Simulation summary

PBEsol gives the band of the Si-C stretch of CH3 bonded to Si (mixed with the skeletal bend at Si bonded to C and three N; symmetric Si-N stretch of NH bonded to two Si; the higher in wavenumber of 2 such; one mode per cell) at the reacting site after the step N-H* + SiMe2(NMe2)2 → N-SiMe(NMe2)2* + CH4 on β-phase Si3N4 (0001) surface with areal densities of 6.0 NH2/nm² and 6.0 NH/nm² (computational cell 1.5 nm² in area) (remark: such values missed their lab check in r2SCAN+rVV10; the product may have lower forms) a wave number (harmonic) of 737 cm⁻¹.
RPBE//r2SCAN+rVV10 gives the reaction 1/2 H2(g) → H(surface) on cobalt (0001) surface, bare before adsorption, with 19.0 × 10¹⁴ H atoms/cm² adsorbed (periodic surface cell, 0.63 nm² in area) (remark: r2SCAN+rVV10 missed its lab check) a mean ΔE_rxn from zero up to this coverage of -0.30 eV and a mean ΔE_rxn from 14.3 nm⁻² up to this coverage of -0.21 eV.
DD-PBE0 on HSE06 geometries gives antimony substituting for hafnium in ordered Hf0.5Zr0.5O2 in Pc, monoclinic (polar orthorhombic phase, Hf and Zr in alternate (001) planes, charge 0, spin 1/2, about C1 symmetry, nucleus: Sb with 6 O at 2.02 to 2.33 Å, part of the defect and with the most spin) (remark: this charge is never the stable one; the isotropic part lacks core polarization) a ¹²¹Sb isotropic hyperfine parameter a of 15732 MHz and a ¹²¹Sb dipolar hyperfine coupling T (A∥ = a_iso + 2T) of 82.0 MHz.
HISS gives O vacancy with added H near the amorphous La2O3/amorphous SiO2 interface (z = 0.5 Å into amorphous La2O3, with z = 0 at interface 1) (remark: one site in one model; not checked against measurements) a reaction energy of passivation with H2 as the atomic reservoir, EF at midgap of amorphous La2O3 (negative if exothermic) of -1.65 eV.
HSE06 on r2SCAN geometries gives substitutional As on the Si site at the 90° Shockley partial dislocation in Si in Fd-3m, cubic (Burgers vector 1/6⟨112⟩, line along ⟨110⟩, glide plane (111), core structure: glide set, with the single-period reconstruction, one defect per 15.4 Å of line) (remark: not checked against measurements) a most stable charge state at the dislocation core with the Fermi level at mid-gap of 1 e, an equilibrium charge state q in the bulk for EF = E_VBM + Eg/2 of 1 e, a core-site defect level (+1/0) above bulk Ev of 0.70 eV and a core-site defect level (0/-1) above bulk Ev of 0.85 eV.
r²SCAN gives nickel segregated at the Mo(110)∥Si-terminated 3C-SiC(111) coincidence interface (solute coverage 1 atom per 0.84 nm², 6:5 coincidence cell, 19.5° rotation, SiC strained 2.3% and 0.2%) (remark: not checked against measurements; an idealized interface, with no sites tried inside the SiC; includes a transfer of charge that parted faces wouldn't have) a surface segregation energy, substitutional solute in bulk Mo to the SiC fracture surface, negative if bound of -0.68 eV.
r2SCAN+rVV10 gives antipolar orthorhombic (Pbca) Hf0.5Zr0.5O2 with La on 3.12% of the cation sites and H on 1.56% of the anion sites (stress-free, one quasi-random Zr16Hf15LaO63H cell) an effective number of nearest neighbors of O of 3.4, an average bond length of O of 2.143 angstrom, an effective number of nearest neighbors of H of 2.9 and an average bond length of H of 2.103 angstrom.
RPBE//rev-vdW-DF2 gives the splitting of adsorbed SiBr3Cl into adsorbed SiBr3 and one chlorine adatom on the silicon-terminated (10-11) plane of hexagonal MoSi2 (remark: not checked against measurements; the surface itself rearranges) a ΔEr (each adsorbed species calculated separately) of -0.21 eV.